Computed values

rev-vdW-DF2 on r2SCAN+rVV10 geometries predicts that Nb/1H-WSe<sub>2</sub> free-standing monolayer with two adjacent top-face Se monovacancies (one Nb atom) (remark: the same calculation in r2SCAN+rVV10 missed its lab check; the top is a crossing of two electronic states) has an energy relative to the free atom (at the transition state for passing through) of -2.60 eV and an energy relative to an adatom on the pristine sheet (at the transition state for passing through) of -0.62 eV. rev-vdW-DF2 on r2SCAN+rVV10 geometries predicts that one Se atom on free-standing graphene with a six-carbon vacancy (one hexagon) functionalized with 6 H atoms, one per rim carbon (remark: r2SCAN+rVV10 missed the one such barrier measured; partly strain, at r2SCAN+rVV10's lattice constant) has an energy relative to the free atom (at the transition state for passing through) of -0.09 eV. r2SCAN+rVV10 predicts that one N atom on free-standing graphene with a Stone-Wales defect (remark: r2SCAN+rVV10 missed the one such barrier measured; bonds of the sheet break open) has an energy relative to the free atom (at the transition state for passing through) of -1.20 eV, an energy relative to ½ N2 (at the transition state for passing through) of 3.57 eV and an energy relative to an adatom on the pristine sheet (at the transition state for passing through) of -0.75 eV. HSE06-D3(BJ) on r2SCAN+rVV10 geometries predicts that one H atom on free-standing monolayer 1H-WSe2 with two Se vacancies, one in each face and as close as they can be (remark: r2SCAN+rVV10 missed the one such barrier measured; partly strain, at r2SCAN+rVV10's lattice constant) has an energy relative to the free atom (at the transition state for passing through) of -2.09 eV and an energy relative to ½ H2 (at the transition state for passing through) of 0.16 eV. r2SCAN+rVV10 predicts that single Ir atom on free-standing graphene with a six-atom vacancy (one ring removed) whose 6 edge atoms are substituted by O (remark: this method missed its lab check) has an energy relative to the free atom (at the transition state for passing through) of -0.50 eV and an energy relative to an adatom on the pristine sheet (at the transition state for passing through) of 0.69 eV. HSE06+rVV10 on r2SCAN+rVV10 geometries predicts that single Re atom on freestanding pristine monolayer 1T-PtS<sub>2</sub> (remark: the same calculation in r2SCAN+rVV10 missed its lab check; may not be converged) has an energy relative to the free atom (at the transition state for passing through) of -2.83 eV. HSE06-D3(BJ) on r2SCAN+rVV10 geometries predicts that one O atom on free-standing monolayer 1H-MoS2 with two S vacancies, one in each face and as close as they can be (remark: r2SCAN+rVV10 missed the one such barrier measured; bonds of the sheet break open; partly strain, at r2SCAN+rVV10's lattice constant) has an energy relative to the free atom (at the transition state for passing through) of -5.90 eV, an energy relative to ½ O2 (at the transition state for passing through) of -3.22 eV and an energy relative to an adatom on the pristine sheet (at the transition state for passing through) of -2.69 eV. RPBE-D3(0) on r2SCAN+rVV10 geometries gives a defect-free freestanding 1H-MoS<sub>2</sub> monolayer with one Se atom on it (remark: r2SCAN+rVV10 missed the one such barrier measured; bonds of the sheet break open; the guest pulls one of the sheet's atoms from its place; partly strain, at r2SCAN+rVV10's lattice constant) an energy relative to the free atom (at the transition state for passing through) of 5.16 eV. HSE06+rVV10 on r2SCAN+rVV10 geometries gives Ca adatom on free-standing 1L 1H-MoSe<sub>2</sub> with a V_Mo + 3V_Se defect complex of adjacent sites, cut from the upper face (remark: the same calculation in r2SCAN+rVV10 missed its lab check; the saddle is unconfirmed) an energy relative to the free atom (at the transition state for passing through) of -3.55 eV and an energy relative to an adatom on the pristine sheet (at the transition state for passing through) of -2.33 eV. r2SCAN+rVV10 predicts that one Se atom on free-standing monolayer h-BN with a Stone-Wales defect (the relaxed defect's two sides differ, and one is called the upper) (remark: r2SCAN+rVV10 missed the one such barrier measured; bonds of the sheet break open; new bonds form within the sheet; the atom heals the defect) has an energy relative to the free atom (at the transition state for passing through) of 0.50 eV and an energy relative to an adatom on the pristine sheet (at the transition state for passing through) of 0.95 eV. RPBE-D3(0) on r2SCAN+rVV10 geometries gives one N atom on free-standing monolayer 1H-WS2 with one S vacancy in the upper face (remark: r2SCAN+rVV10 missed the one such barrier measured; a lower path may be missing; partly strain, at r2SCAN+rVV10's lattice constant) an energy relative to the free atom (at the transition state for passing through) of 1.12 eV, an energy relative to ½ N2 (at the transition state for passing through) of 6.15 eV and an energy relative to an adatom on the pristine sheet (at the transition state for passing through) of 2.36 eV. rev-vdW-DF2 on r2SCAN+rVV10 geometries predicts that one C atom on a free-standing graphene sheet bearing a Stone–Wales defect (remark: r2SCAN+rVV10 missed the one such barrier measured; bonds of the sheet break open; changing places with one of the sheet's atoms may be far easier; partly strain, at r2SCAN+rVV10's lattice constant) has an energy relative to the free atom (at the transition state for passing through) of -3.36 eV and an energy relative to an adatom on the pristine sheet (at the transition state for passing through) of -2.02 eV. RPBE-D3(0) on r2SCAN+rVV10 geometries gives single C atom on free-standing 1H-WSe<sub>2</sub> (monolayer), two Se vacancies, one per face, at the shortest possible distance (remark: r2SCAN+rVV10 missed the one such barrier measured; bonds of the sheet break open; partly strain, at r2SCAN+rVV10's lattice constant) an energy relative to the free atom (at the transition state for passing through) of -7.50 eV. r2SCAN+rVV10 gives one Cl atom on free-standing pristine monolayer 1H-MoS2 (remark: r2SCAN+rVV10 missed the one such barrier measured; bonds of the sheet break open; new bonds form within the sheet) an energy relative to the free atom (at the transition state for passing through) of 7.08 eV and an energy relative to ½ Cl2 (at the transition state for passing through) of 8.37 eV. HSE06-D3(BJ) on r2SCAN+rVV10 geometries gives one N atom on free-standing monolayer 1H-MoS2 with two S vacancies, one in each face and as close as they can be (remark: r2SCAN+rVV10 missed the one such barrier measured; bonds of the sheet break open; partly strain, at r2SCAN+rVV10's lattice constant) an energy relative to the free atom (at the transition state for passing through) of -6.64 eV, an energy relative to ½ N2 (at the transition state for passing through) of -1.78 eV and an energy relative to an adatom on the pristine sheet (at the transition state for passing through) of -5.61 eV. HSE06-D3(BJ) on r2SCAN+rVV10 geometries gives a defect-free freestanding 1H-MoS<sub>2</sub> monolayer with one B atom on it (remark: r2SCAN+rVV10 missed the one such barrier measured; the top may be in a higher spin state; the top is a crossing of two spin states, not a saddle; partly strain, at r2SCAN+rVV10's lattice constant) an energy relative to the free atom (at the transition state for passing through) of -2.27 eV.